DFT results

Task: estimate the r²SCAN result for Hf4RhIn (space group P4/mmm) (remark: without LO-TO splitting).
Answer: maximum zone-center phonon frequency (no LO-TO splitting) 171 cm⁻¹

Task: estimate the HSE06+D3(BJ) result for GaCl (space group Cmcm) (remark: doubtful: it relaxed to a cell whose proportions differ from the given one's by over 8%).
Answer: calculated E_g^dir 1.618 eV